First-principles data

r2SCAN + T-matrix and Boltzmann transport run on 2H-AlN, substitutional Si impurity at the N site, q = -1, defect density 1×10²⁰ cm⁻³, without phonon-carrier scattering (remark: this method missed its lab check on dopants that give free carriers; the defect's scattering is probably a little low; the change in the bonds probably reaches beyond the atoms calculated) finished: phonon thermal conductivity normal to the c-axis at 300 K = 147 W/mK, c-axis lattice thermal conductivity κL at 300 K = 143 W/mK
HSE06 (partly with r2SCAN force constants) + T-matrix and Boltzmann transport run on ZnInGaO₄ in R3m, No. 160, substitutional Sb impurity at the Zn site, ordered approximant, 1e20 defects/cc, each with charge +3, excl. free-carrier scattering, directional avg. (remark: the same calculation in r2SCAN missed its lab check on dopants that give free carriers; the defect's scattering is probably a little low; the real, disordered material conducts heat much less well) finished: lattice thermal conductivity at 300 K with defect scattering from force-constant changes only = 19.0 W/mK
r2SCAN + T-matrix and Boltzmann transport run on beta-SiC, substitutional Zr impurity at the C site, q = +2, Zr relaxed into a vacancy–Zr_i-like complex, phonon–electron scattering omitted, n_def = 1 × 10^20 cm^-3 (remark: this method missed its lab check on dopants that give free carriers; the defect's scattering is probably a little low; may not be converged in the phonon mesh) finished: lattice thermal conductivity at 300 K with defect scattering from force-constant changes only = 199 W/mK
PBEsol (partly with r2SCAN force constants) + T-matrix and Boltzmann transport run on zinc-blende BP in F-43m, As on B's site, charge +2, no free-carrier scattering, 1e20 defects/cm³ (remark: the same calculation in r2SCAN missed its lab check on dopants that give free carriers; from a small supercell, whose images affect the defect strongly) finished: κ_lat at 300 K with boundary scattering (L = 20 nm) = 26.4 W/mK, κ_lat at 300 K with boundary scattering (L = 100 nm) = 58.1 W/mK, κ_lat at 300 K with boundary scattering (L = 1000 nm) = 97.3 W/mK